{"compound": "θ-Al2O3", "space_group": "C2/m", "system": "vacancy of O, charge +1, spin 1/2, on the O site with 3 Al at a mean 1.83 Å, about Cs symmetry, nucleus: Al with 3 O at 1.74 to 1.77 Å, with the most spin", "method": "HSE06", "remark": "this charge is never the stable one; the isotropic part lacks core polarization", "smallest-magnitude principal value of the ²⁷Al hyperfine tensor [MHz]": 420, "principal ²⁷Al hyperfine coupling of second-largest magnitude [MHz]": 420, "largest-magnitude principal value of the ²⁷Al hyperfine tensor [MHz]": 504}
{"compound": "2H-AlN", "system": "hydrogen at an interstitial site next to hydrogen at an interstitial site, charge -1, spin 1/2, about C3v symmetry, nucleus: Al with 4 N at 1.87 to 1.90 Å and 1 H at 2.00 Å, 2.0 Å from the atom with the most spin, mean of 3 alike", "method": "HSE06", "remark": "this charge is never the stable one; the isotropic part lacks core polarization", "smallest-magnitude principal value of the ²⁷Al hyperfine tensor [MHz]": -7.80, "principal ²⁷Al hyperfine coupling of second-largest magnitude [MHz]": -11.1, "largest-magnitude principal value of the ²⁷Al hyperfine tensor [MHz]": -11.1}